At the r²SCAN+D3(BJ) level, rhombohedral GeTiTe3 (space group R-3) (remark: doubtful) shows a formation energy of -0.46 eV per atom.

According to HSE06, a V_Nb^0 center (site 3 of 7) in orthorhombic Nb15Ta (space group Cmmm) (32-atom cell) has a density of states within about 0.4 eV of the Fermi level of 1.139 states/eV per atom.

According to PBEsol, PbSi2Ge2O9 (space group Ama2) has a volume of 12.9 Å³ per atom.

At the MACE-MPA-0 (machine-learned potential) level, trigonal Sc3GeS2 (space group P-3m1) shows a volume of 18.8 Å³ per atom.

At the PBEsol level, monoclinic Ag6Pd2Pt (space group C2/m) shows a formation energy of -0.02 eV per atom.

According to PBEsol, NdNi2Sb2 (space group P4/nmm) has a lattice constant a of 4.427 Å, a lattice constant c of 9.809 Å, a density of 8.727 g/cm³, a mean distance to the nearest neighbour of 2.645 Å and a shortest distance between two atoms of 2.466 Å.

According to PBEsol, a Pb_Ti center in monoclinic VTi2O5 (space group C2/c) (1 in 8) (remark: doubtful: it relaxed to a cell whose proportions differ from the given one's by over 8%) has a substitution energy of 5.55 eV.

At the r2SCAN level, a (110)-oriented surface of tetragonal PtRhMo (space group I4mm) (3.9 Å film) shows a mean distance to the nearest neighbour of 2.544 Å, a distance between the film's outermost nuclei of 1.897 Å and a shortest distance between two atoms of 2.510 Å.

According to PBEsol, a Fe_V center in trigonal CV2 (space group P-3m1) (1 in 18) has a density of states within about 0.4 eV of the Fermi level of 0.628 states/eV per atom.

According to PBEsol, Co substituting for Al in NiAs-type AlAs (space group P63/mmc) (1 in 18) has a density of states within about 0.4 eV of the Fermi level of 0.265 states/eV per atom.

At the optPBE-vdW level, a (110)-oriented surface of monoclinic Ta2TiTe4 (space group C2/m) (3.5 Å film) (remark: doubtful: it includes the strain energy of another functional's geometry) shows a surface energy of 0.76 J/m².

At the r2SCAN level, a Zr_Ta center (site 3 of 3) in tetragonal TaTiC2 (space group P4mm) (1 in 12) shows a lattice constant a of 3.124 Å, a lattice constant c of 13.22 Å, a mean distance from the doped site to its 6 nearest neighbours of 2.252 Å and a change in volume per atom of 0.781 %.

At the BEEF-vdW level, NbW3Se5Te3 (space group P3m1) shows a density of states within about 0.4 eV of the Fermi level of 0.260 states/eV per atom.

According to r²SCAN+rVV10+SOC, a (11-20)-oriented surface of rhombohedral Rh2BaSb (space group R-3m) (4.5 Å film) has a calculated band gap of 0.00 eV.

According to HSE06, a N_i^0 center in tetragonal IrRuLa2P2O2 (space group P-4m2) (32-atom cell) has a density of states within about 0.4 eV of the Fermi level of 0.098 states/eV per atom.

According to PBEsol, Cd substituting for Al (site 1 of 2) in GaAl3As4 (space group I-42m) (1 in 12) (remark: doubtful) has a net spin moment of the cell of 0.159 μB and a largest spin moment on one atom of 0.012 μB.

According to r²SCAN+SOC, a (110)-oriented surface of tetragonal Zr4ScN5 (space group I4/m) (20.3 Å film) (remark: doubtful: it includes the strain energy of another functional's geometry) has a surface energy of 2.34 J/m².

According to r2SCAN, tetragonal AlInIr6 (space group P4/mmm) has a lattice constant a of 3.895 Å and a lattice constant c of 7.782 Å.

At the PBEsol level, the (010) surface of Mg2La3In4 (space group C2/m) (5.0 Å film) shows a work function of 3.65 eV.

According to HSE06, a Si_P center (site 3 of 3) in rhombohedral Al4NP3 (space group R3m) (1 in 12) (remark: doubtful: it includes the strain energy of another functional's geometry) has a substitution energy of 2.91 eV.

At the r2SCAN level, a W_Mo center (next to 7 Mo, 6 Nb and 1 V) in monoclinic Mo3VNb (space group C2/c) (1 in 18) shows a density of states within about 0.4 eV of the Fermi level of 0.594 states/eV per atom.

According to HSE06+D3, a nanosheet of monoclinic YLiI4 (space group P2/m) (2 layers) has a mean distance to the nearest neighbour of 3.000 Å, a height between the outermost atoms of 10.78 Å and a mean spacing of the layers of 7.200 Å.

At the GLLB-SC level, rhombohedral ZnSe (space group R-3m) (remark: doubtful) shows an electron effective mass of 0.22 electron masses. Measurements on ZnSe (cubic, F-43m) find an electron mass of 0.16 m_e.

At the PBEsol level, a film with its surfaces parallel to the (001) planes of Sn3Pd4Mg2 (about 9 Å thick ({0001} on the underlying hexagonal axes), with Pb for the outermost Sn) shows a calculated band gap of 0.00 eV.